First-principles data

compound	symmetry	case	functional	ionization potential [eV]
chalcopyrite SnMgP₂(001) slab	-	outermost layer half a plane of P, subsurface MgSn, from the bulk band edges	HSE06	5.91
La4CuO7	C2/m	(010) surface, ending in La4CuO7 over La4CuO7, from the bulk band edges	r2SCAN	3.77